Calculated properties

formula, symmetry, method, remark, magnetic moment [μ_B/atom]
monoclinic Bi3 Ni3 Ti2, "C2/m, #12", r2SCAN+rVV10, -, 0.00
monoclinic Os1 Tb1 Te4 Tm4, "P2_1/m, #11", r2SCAN+rVV10, 4f moments left out, 0.00